Calculated properties

O vacancy with added N near the amorphous HfO2/amorphous In3GaZn2O8 interface (0.0 angstroms inside the HfO2 (amorphous) from interface 2) was studied in DFT-r2SCAN (remark: one site in one model; a metastable level in HSE06; the glass itself may hold the carrier; includes a wider rearrangement of the stack; the same calculation in HSE06 missed its lab check), where its E_t − E_v (+1/0), a-In3GaZn2O8 equals 1.06 eV.
In vacancy near the amorphous Al2O3/amorphous In3GaZn2O8 interface (2.3 angstroms inside the In3GaZn2O8 (amorphous) from interface 1) was studied in TASK (remark: one site in one model; the glass itself may hold the carrier; the defect moves or rebonds away from this site; includes a wider rearrangement of the stack; the same calculation in HSE06 missed its lab check), where its E_t − E_v (+2/+1), a-In3GaZn2O8 equals 0.21 eV.